DFT results

* amorphous HfO2 with 6.7 OH per nm², reaction O-H* + HfCp2Me2 → O-Hf(C5H5)2Me* + CH4 (HfCp2Me2 = bis(cyclopentadienyl)dimethylhafnium) at a full inhibitor layer of bis(dimethylamino)dimethylsilane (bound by SiMe2(NMe2)2 + H* → SiC4H12N* + C2H7N; 1.7 per nm²), less one molecule per cell,, 1.19 nm² cell, gas at 10 Pa: transition-state theory on ωB97M-V//r2SCAN+rVV10 (remark: not checked against measurements; one patch of a glass that a learned potential made; with estimated vibrations) Arrhenius activation energy of the reaction from the adsorbed state (250 °C) 1.15 eV, log10 of the rate constant of the reaction from the adsorbed state in s⁻¹ (250 °C) -0.3, log10 of the reverse rate constant in s⁻¹ (250 °C) -12.9, Arrhenius activation energy of desorption of the gaseous product (250 °C) 0.16 eV, log10 of the rate constant of desorption of the gaseous product in s⁻¹ (250 °C) 11.4, log10 of the reaction probability per collision (250 °C) -6.6
* layered hexagonal (held flat) AlN with Zn on 6.25% of the cation sites and compensating vacancies on 2.08% of the N sites, stress-free, one quasi-random Al45Zn3N47 cell: DFT-LDA (remark: not checked against measurements) lattice constant a 3.290 Å, lattice constant c 4.124 Å
* amorphous 3:2:1 indium-gallium-zinc oxide, Ga atom (bonded to 4 O; 2.84 Å from the defect) at an O vacancy (charge +2; the missing O was bonded to 2 In, 1 Ga and 1 Zn; nearest metals Zn at 2.5 Å, In at 2.8 Å, Ga at 2.8 Å, In at 3.3 Å and In at 3.5 Å): r²SCAN (remark: such values missed their lab check; a learned potential made the glass; includes a lasting rearrangement of the glass; the sign means little, as η is near 1) quadrupole coupling C_Q of ⁷¹Ga 33.3 MHz, field-gradient asymmetry η 0.96
* underdense amorphous InGaZnO$_4$ of density 5.24 g/cm³, O atom (neighbours Ga at 1.84 Å (which has 4 O), Zn at 1.90 Å (4 O), In at 2.09 Å (5 O); 3.32 Å from the defect) at an O vacancy holding one H (charge -1; as H on metal; the missing O was bonded to 1 In, 1 Ga and 1 Zn; nearest metals Zn at 1.5 Å, Ga at 1.9 Å, In at 2.2 Å, Zn at 2.7 Å and In at 3.1 Å): HSE06 ΔSCF on r2SCAN geometries (remark: not checked against measurements; a learned potential made the glass; metals trap two of the electrons, and in HSE06 such forms are almost never as stable as charge +1; without the cell's charged background, about 0.2 eV higher per unit of positive charge) core-level O 1s binding-energy shift (relative to its element's mean in the defect-free film) 0.06 eV
* gas-phase dissociative electron attachment e⁻ + nOctSH → CH3CH2CH2CH2CH2CH2CH2CHSH⁻ + H, parent molecule: 1-octanethiol: PBE0-D3(BJ)//ωB97X-D3(BJ) (remark: not checked against measurements) thermochemical threshold energy at 0 K 3.25 eV
* Ru(0001) with one hcp-bound O atom per four top-layer Ru atoms (2×2 periodicity), C atom (bonded to 2 H, N and C; C-N 1.46 Å, C-C 1.51 Å; one of 2 alike) of intact adsorbed NEt3, surface coverage 0.99 nm⁻²: r2SCAN+rVV10 shortest bond length C-H 1.09 Å, longest bond length C-H 1.11 Å, height above the adsorbate-free surface's top heavy atom 2.6 Å
* 2H-molybdenum(IV) selenide in No. 194, $\mathrm{C_{Mo}}$ center: DD-RSH-CAM (remark: a charge may not be stable) zero phonon line (electron capture at charge 0) 1.06 eV, relaxation energy (electron capture at charge 0) 0.18 eV, mean phonon energy (electron capture at charge 0) 15 meV, lower bound on the Huang Rhys factor (electron capture at charge 0) 11.4, classical barrier to nonradiative capture (electron capture at charge 0) 1.09 eV, emission peak if radiative (electron capture at charge 0) 0.88 eV
* unsupported 8-cation-layer Hf$_{0.5}$Zr$_{0.5}$O$_2$ (100) slab cleaved from the tetragonal P42/nmc phase, indexed with a = 3.6 Å, b = 3.6 Å, c = 5.2 Å, alternating Hf/Zr layers, coverage of 4 H$_2$O per 37 Å² surface cell on each side: LDA on r2SCAN+rVV10 geometries (remark: not checked against measurements; some molecules are loosely bound and turn easily; sensitive to the arrangement of H) magnitude of the difference between its faces' vacuum levels 0.00 eV